First-principles data

ZrHfCl8 [No. 3]; LDA (remark: doubtful: it includes the strain energy of another functional's geometry); ΔE_mix vs. P2/c HfCl4 and P2/c ZrCl4 -0.111 meV/atom